Simulation summary

Crystal  Case  Theory  Remark  H binding energy (positive if bound) relative to interstitial H 4.3 Å into amorphous Si3N4, Fermi level at the VBM of Si [eV]  Eb,H (positive if bound) w.r.t. interstitial H 4.3 Å into amorphous Si3N4 at mid-gap EF of Si [eV]  E_bind(H) referenced to H interstitial 4.3 Å deep in a-Si3N4, EF = EC of Si, positive for binding [eV]
N dangling bond (back-bonded to two Si atoms) with added H near the Si3N4/Si(001) interface  at a depth of 3.1 Å in amorphous Si3N4 from interface 1  HSE06  one site in one model; a lower structure may be missing; not checked against measurements  1.51  1.51  1.51